Within mBJ, NbInPb₂O₆ [Amm2] (+2% equibiaxial strain in (100), other strain components zero) is found to have an electron effective mass m* of 0.92 m_e.
LaBi2O4Cl [P4/mmm] (+2.25% shear strain between [110] and [001]) was studied in PBEsol+D3(BJ), where its electron effective mass m* equals 0.25 m_e.
ScInN2 [P-1] was studied in WC, where its electron effective mass m* equals 0.17 m_e.
TiPbBaO₄ [I4mm] was studied in PBE+U (remark: doubtful), where its electron effective mass m* equals 0.85 m_e.